Simulation summary

formula	symmetry	theory	result
Rb3ThPu2Se6 (rubidium thorium plutonium selenide)	C2/m, #12	r²SCAN+rVV10	formation energy -1.84 eV per atom
KYVBr6 (potassium yttrium vanadium bromide)	P-31c, #163	r²SCAN+U+rVV10	calculated band gap 3.14 eV
Ta3AsP6O24	R3, #146	r2SCAN meta-GGA	formation energy -2.52 eV per atom
intermetallic Ni2Al	C2/m, #12	r2SCAN meta-GGA	C_abs/V of a small sphere in water (400–700 nm) 22 μm²/μm³; C_abs/V of a small sphere in water (700–1350 nm) 4.4 μm²/μm³
Zn5Se4S	R3m, #160	r2SCAN meta-GGA	modulus of rigidity (G) 31.0 GPa; Young's modulus 80.7 GPa; Poisson's ratio 0.30; volumetric mass density 5.08 g cm⁻³; K 67.5 GPa; universal anisotropy index A^U 0.83
Ag3Zn2F8 (silver zinc fluoride)	C2/m, #12	r2SCAN meta-GGA	Zn-site Vzz 3.72 ×10²¹ V/m²; EFG asymmetry parameter η at the Zn site 0.00; size of the Zn NMR quadrupolar coupling CQ 11.0 MHz; max. NQR freq. (Zn) 3.29 MHz
K3CdCr2Cl9 (potassium cadmium chromium chloride)	P-3m1, #164	r2SCAN meta-GGA	magnetic ordering (Curie) temperature 370 K; mean-field estimate of the ordering temperature 618 K; Curie–Weiss temperature 618 K; magnon bandwidth W 151 meV
Fe4Pd3Pt2	C2/m	r2SCAN meta-GGA	formation energy -0.21 eV per atom
Rb4OICl	Cmcm, #63	r²SCAN+rVV10	rubidium 4p occupation number per atom 6.0; VBM-referenced center of mass of the occupied Rb 4p partial DOS -11.90 eV; oxygen 2p occupation number per atom 5.4; VBM-referenced center of mass of the occupied O 2p partial DOS -0.60 eV; iodine 5p occupation number per atom 5.7; VBM-referenced center of mass of the occupied I 5p partial DOS -3.90 eV
Ba3LaFe2O9 (barium lanthanum iron oxide)	P-3m1, #164	r²SCAN+U	C11 210 GPa; C12 81.6 GPa; C13 74.4 GPa; C33 170 GPa; C44 64.4 GPa; C14 9.6 GPa
intermetallic Ba2NiAu	Amm2, #38	r2SCAN meta-GGA	minimum Ni–Au interatomic distance 2.64 Å; minimum Ba–Ni interatomic distance 3.19 Å; minimum Ba–Au interatomic distance 3.31 Å
intermetallic Hf3IrAu2Al3	P-62m, #189	r2SCAN meta-GGA	calculated band gap including spin-orbit coupling 0.00 eV